Calculated properties

According to r2SCAN+rVV10, CsLi2ICl2 (#11) has a conduction-band effective mass of 0.42 m₀.
At the r²SCAN level, CsNa2Cl3·2H2O (#15) shows a conduction-band effective mass of 0.44 m₀.
At the r2SCAN+rVV10 level, Pb3Se2At2 (#12) shows a conduction-band effective mass of 0.26 m₀.
According to r2SCAN+rVV10, Rb3ErAc2Se6 (#12) has a conduction-band effective mass of 0.56 m₀.
According to r2SCAN+rVV10, Sr2UNpS6 (#14) has a conduction-band effective mass of 2.60 m₀.
According to r²SCAN, Li2SmErSe4 (#10) has a conduction-band effective mass of 0.48 m₀.
At the r²SCAN level, Li4FePo3O12 (P2) shows a conduction-band effective mass of 7.60 m₀.
At the r²SCAN level, K2LiVO4 (#36) shows a conduction-band effective mass of 11.00 m₀.
At the r²SCAN level, BaSrRu2O8 (#148) shows a conduction-band effective mass of 16.00 m₀.
According to r²SCAN, IrIn2Ga (#141) has a conduction-band effective mass of 0.85 m₀.
According to r2SCAN+rVV10, RbCeHgTe3 (Cmcm) has a conduction-band effective mass of 0.31 m₀.
According to r2SCAN+rVV10, CuGaTeSe (#9) has a conduction-band effective mass of 0.09 m₀.